With rev-vdW-DF2, we obtain for the band of the O-H stretch of weakly hydrogen-bonded OH bonded to Hf and Si (one mode per cell) at the reacting site after the step O-H* + O-Hf(OMe)3* → (O)2Hf(OMe)2* + MeOH (earlier: Hf(OMe)4 monomer binds at O-H and loses OMe as MeOH) on OH-terminated amorphous SiO₂ (4.1 OH nm⁻²) (cell area 1.5 nm²) (remark: not checked against measurements; one small patch, and a learned potential made the glass; the product may have lower forms) an integrated IR absorption intensity per cell, polarised along the surface normal of 23 km/mol.